Compound, Symmetry, System, Theory, Result
tetragonal MnFeSe2, No. 115, -, rev-vdW-DF2+SOC, density of states within about 0.2 eV of the Fermi energy 0.868 states/eV per atom; largest atomic spin magnetic moment 1.648 μB; largest magnitude of the atomic orbital moment μL 0.047 μB
tetragonal Cs2Ca2PAs, No. 119, -, MACE-MPA-0 (machine-learned potential), bulk modulus B 21 GPa
tetragonal CaRh2Sn7, No. 139, -, GGA-PBEsol, bulk modulus B 78 GPa
monoclinic CsBi4Te6, No. 12, "(100) biaxial strain, ε∥ = +2%, ε⊥ = 0", HSE06, mean NN distance 3.118 angstrom; minimum first-shell coordination distance d_min of Bi 2.965 angstrom; largest Bi–ligand distance in the first coordination shell 3.578 angstrom
PtAg2CuIn2, P3m1, -, SOGGA, E_f -0.12 eV atom⁻¹
trigonal MgCd2Zn3S6, No. 156, -, r²SCAN, mean atomic volume 21.9 Å³/atom
monoclinic NbOCl2, No. 12, -, rev-vdW-DF2, mean atomic volume 20.1 Å³/atom
trigonal Nb3Mn5Co3Ga, No. 156, -, PET-OMat-S (machine-learned potential), lowest optical phonon frequency at Γ (imaginary shown as negative) 99.30 1/cm